DFT results

GGA-PBE run on zinc blende aluminium nitride finished: incompressibility = 194 GPa; vs lab value: AlN (hexagonal, P63mc): bulk modulus = 207.9 GPa
GGA-PBEsol run on hexagonal Y4SbAsS3 [No. 187] (remark: doubtful: differences from other cells or methods may come from unequal k-meshes, smearings or other settings) finished: incompressibility = 67 GPa